Computed values

Task: estimate the TPSS result for VTi3O8 in Cmmm (under biaxial strain of -1.2% in the (001) plane).
Answer: max. atomic spin moment m_s 0.890 μ_B

Task: estimate the r²SCAN result for CoFeNi2 in P4mm (+2% uniaxial strain along [001]).
Answer: net spin moment 1.52 μB/atom

Q: What does GGA-PBE give for TaCaB4C4 in P4/m?
A: The DOS within ~0.2 eV of E_F is 0.149 states/eV per atom.

Task: estimate the GGA-PBE result for Ga2AsBi in P-4m2 (under biaxial strain of -0.75% in the (110) plane).
Answer: ε_⊥ (normal to the (110) plane) 0.636 %

Task: estimate the r²SCAN result for AlCuNb2 in Pmmm.
Answer: mean atomic volume 15.8 Å³/atom

Q: What does GGA-PBE give for rammelsbergite (NiAs2) in Pnnm (remark: doubtful: it includes the strain energy of another functional's geometry)?
A: The energy relative to the C2/c phase is -101.7 meV per atom.

Task: estimate the PBEsol+D4+SOC result for anti-Ruddlesden–Popper Ca4As2O in I4/mmm.
Answer: mean atomic volume 21.8 Å³/atom

Task: estimate the rev-vdW-DF2 result for Cu2PBr in P-6m2.
Answer: DOS within ~0.4 eV of E_F 0.367 states/eV per atom